{"formula": "amorphous InGaZnO₄ generated with a cooling rate of 3 K/ps", "case": "Zn atom (bonded to 4 O; 3.95 Å from the defect) at an O vacancy (charge 0; the missing O was bonded to 1 In, 1 Ga and 1 Zn; nearest metals Ga at 1.5 Å, Zn at 1.8 Å, In at 1.8 Å, In at 3.4 Å and Zn at 3.4 Å)", "xc": "LAK on r2SCAN geometries", "remark": "such values missed their lab check; a learned potential made the glass", "C_Q(⁶⁷Zn) [MHz]": -21.4}